Simulation summary

AlN, Pt interstitial by r2SCAN with HSE06 band edges (remark: further charges may be stable) -> photoluminescence linewidth at 300 K for recombination of a conduction-band electron with the defect in charge state +1 0.59 eV
Ca$_{2}$O$_{8}$Ti$_{3}$ (C2/m, #12), Ca antisite on the Ti site, Wyckoff site 4h, x = 0, y = 0.27, z = 0.5 by r2SCAN with HSE06 band edges (remark: further charges may be stable) -> photoluminescence linewidth at 300 K for recombination of a conduction-band electron with the defect in charge state -1 0.76 eV
Al$_{4}$Ba$_{3}$O$_{9}$ (P-1, #2), Mg-for-Al substitution, on the 2i (0.41, 0.18, 0.81) site by r2SCAN with HSE06 band edges (remark: further charges may be stable) -> photoluminescence linewidth at 300 K for recombination of a conduction-band electron with the defect in charge state 0 0.70 eV
Na3AsS3 (P213), interstitial S by r2SCAN with HSE06 band edges (remark: further charges may be stable) -> photoluminescence linewidth at 300 K for recombination of a conduction-band electron with the defect in charge state +1 0.41 eV
2H-AlCuO$_{2}$, Cu antisite on the Al site by r2SCAN with HSE06 band edges (remark: further charges may be stable) -> photoluminescence linewidth at 300 K for recombination of a conduction-band electron with the defect in charge state 0 0.38 eV
wurtzite BeO, H interstitial by r2SCAN with HSE06 band edges -> spectral width of the emission at T = 300 K (h⁺ capture, initial q = -1) 1.15 eV
CaO$_{5}$SiTi (C2/c, #15), F-for-O substitution, Wyckoff 4e, x = 0, y = 0.07, z = 0.25 by r2SCAN with HSE06 band edges (remark: further charges may be stable; Its formation energy is below zero at every Fermi level, so either the crystal takes up this defect in bulk, or a competing phase that would limit it isn't listed) -> spectral width of the emission at T = 300 K (h⁺ capture, initial q = 0) 0.74 eV
Ga$_{2}$Na$_{8}$O$_{7}$ (P2$_{1}$/c, #14), vacant O site, Wyckoff 4e, x = 0.04, y = 0.65, z = 0.61 by r2SCAN with HSE06 band edges (remark: further charges may be stable) -> photoluminescence linewidth at 300 K for recombination of a conduction-band electron with the defect in charge state +2 0.61 eV
Tl2GeSe3 (P-1), Mn on Ge's site by r2SCAN+rVV10 with HSE06 band edges -> photoluminescence linewidth at 300 K for recombination of a conduction-band electron with the defect in charge state -1 0.37 eV
Mg3Nb2O8 (Cmce), O vacancy, site 8f at 0 0.24 0.23 by r2SCAN with HSE06 band edges (remark: further charges may be stable) -> spectral width of the emission at T = 300 K (h⁺ capture, initial q = +1) 0.67 eV
Na$_{2}$O$_{2}$Pd (Immm, #71), Cl-for-O substitution by r2SCAN with HSE06 band edges (remark: further charges may be stable) -> spectral width of the emission at T = 300 K (h⁺ capture, initial q = 0) 0.44 eV
Mg$_{2}$S$_{3}$Zn (Cc, #9), Fe-for-Mg substitution, Wyckoff site 4a, x = 0, y = 0.08, z = 0 by r2SCAN with HSE06 band edges -> photoluminescence linewidth at 300 K for recombination of a conduction-band electron with the defect in charge state +1 0.36 eV
IMoO$_{6}$Rb (Pna2$_{1}$, #33), Ba-for-Rb substitution by r2SCAN with HSE06 band edges (remark: further charges may be stable) -> spectral width of the emission at T = 300 K (h⁺ capture, initial q = 0) 0.60 eV
BNaS$_{2}$ (R-3c, #167), vacant S site, Wyckoff 18e, x = 0.24, y = 0, z = 0.25 by r2SCAN with HSE06 band edges (remark: further charges may be stable) -> spectral width of the emission at T = 300 K (h⁺ capture, initial q = 0) 0.65 eV
AuGaS$_{2}$ (Cc, #9), Fe-for-Ga substitution by r2SCAN with HSE06 band edges -> photoluminescence linewidth at 300 K for recombination of a conduction-band electron with the defect in charge state 0 0.22 eV
MgTa2O6 (P42/mnm), Mg on Ta's site by r2SCAN with HSE06 band edges (remark: further charges may be stable) -> photoluminescence linewidth at 300 K for recombination of a conduction-band electron with the defect in charge state -2 0.83 eV